{"compound": "monoclinic (P21/c) HfO2 with Ca on 3.12% of the cation sites and compensating vacancies on 1.56% of the O sites", "system": "clamped to the polar phase's (001) plane at 0% biaxial strain, in its own lowest orientation, one quasi-random Hf31CaO63 cell", "method": "r2SCAN+rVV10", "effective coordination number around Ca": 5.9, "average bond distance of Ca to its bonded neighbors [angstrom]": 2.265, "effective coordination number around Hf": 6.6, "average bond distance of Hf to its bonded neighbors [angstrom]": 2.122, "effective coordination number around O": 3.4, "average bond distance of O to its bonded neighbors [angstrom]": 2.125}
{"compound": "antipolar orthorhombic (Pbca) ZrO2 with Ca on 3.12% of the cation sites and compensating vacancies on 1.56% of the O sites", "system": "clamped to the polar phase's (001) plane at -2% biaxial strain, in its own lowest orientation, one quasi-random Zr31CaO63 cell", "method": "r2SCAN+rVV10", "effective coordination number around Ca": 6.0, "average bond distance of Ca to its bonded neighbors [angstrom]": 2.307, "effective coordination number around Zr": 6.7, "average bond distance of Zr to its bonded neighbors [angstrom]": 2.145, "effective coordination number around O": 3.4, "average bond distance of O to its bonded neighbors [angstrom]": 2.145}
{"compound": "P21/c Hf₀.₅Zr₀.₅O₂ with 3.12% of the cations replaced by Ca, charge-balanced by O vacancies at 1.56% site concentration", "system": "epitaxial constraint: polar phase (001), biaxial strain +1%, orientation of lowest energy for this phase, 1 SQS, Zr₁₆Hf₁₅CaO₆₃", "method": "r2SCAN+rVV10", "effective coordination number around Ca": 5.9, "average bond distance of Ca to its bonded neighbors [angstrom]": 2.282, "effective coordination number around Hf": 6.7, "average bond distance of Hf to its bonded neighbors [angstrom]": 2.132, "effective coordination number around Zr": 6.6, "average bond distance of Zr to its bonded neighbors [angstrom]": 2.145}